First-principles data

At the PBEsol on rescaled r2SCAN geometries level, an isolated 1.07 nm thick (111) slab of NiAl (space group Pm-3m) (13 atomic layers, Al-terminated on both sides, ordered H adlayer of 7.1 atoms/nm² on the top surface) (remark: not checked against measurements) shows an E_ads per H atom (vs. ½ H2, negative = exothermic, ZPE excluded) of -0.33 eV.

According to PBEsol on rescaled r2SCAN geometries, an isolated 0.72 nm thick (100) slab of Cu (space group Fm-3m) (thickness: 4 atomic layers, adsorbate: H (ordered, top side only), coverage: 7.8 atoms/nm²) (remark: not checked against measurements) has an E_ads per H atom (vs. ½ H2, negative = exothermic, ZPE excluded) of -0.34 eV.